At the r²SCAN on r²SCAN+rVV10 geometries level, the adsorbed product of the step Zr-O-H* + HfCl4 → Zr-O-HfCl3* + HCl (earlier: ZrCl4 binds at O-H and loses Cl as HCl, then H2O replaces the grafted group's Cl with OH, releasing HCl (three times)) on α-cristobalite SiO2(101) surface with 4.9 single silanol groups per nm² (surface coverage 0.61 nm⁻²) (remark: the product may have lower forms) shows a change in vacuum level on adsorption (after minus before) of -0.05 eV. At the r²SCAN on r²SCAN+rVV10 geometries level, adsorbed atomic S on hydroxylated α-Al2O3(0001) termination with 15.3 μ-OH/nm² (surface coverage 0.73 nm⁻²) shows a change in vacuum level on adsorption (after minus before) of 0.68 eV. At the r²SCAN on r²SCAN+rVV10 geometries level, the adsorbed product of the step Hf(NEtMe)4 → Hf(NEtMe)3* + NEtMe* on bare monoclinic HfO2(-111) (coverage 0.76 per nm²) (remark: the product may have lower forms) shows a change in vacuum level on adsorption (after minus before) of -0.88 eV. At the r²SCAN on r²SCAN+rVV10 geometries level, the adsorbed product of the step O-H* + O-MoO2Cl* → (O)2MoO2* + HCl (earlier: MoO2Cl2 binds at O-H and loses Cl as HCl) on Si(100)-(2×1) with every dimer capped by one OH and one H, the OH groups aligned on one side of the row (surface coverage 0.85 nm⁻²) (remark: the product may have lower forms) shows a change in vacuum level on adsorption (after minus before) of 0.72 eV.